Simulation summary

At the r²SCAN+U level, FeGaF5 [No. 71] shows an electron density of states mass of 0.51 m_e, an effective density of conduction states at 300 K of 9.1e+18 per cm³, a distance to the next conduction band of its spin of 0.66 eV, a hole density of states mass of 41 m_e, an effective density of valence states at 300 K of 6.6e+21 per cm³ and a distance to the next valence band of its spin of 1.70 eV.